DFT results

formula & symmetry & system & theory & result \\
\hline
NbCrO4 & Cmmm, #65 & collinear AFM, moments changing sign from one (010) plane to the next & r2SCAN meta-GGA & total magnetic moment per atom 0.00 μB/atom \\
ZnCa3F8 & Cmmm, #65 & (100) biaxial strain, ε = -3.6% & HSE06 hybrid DFT & calculated minimum direct band gap 8.146 eV \\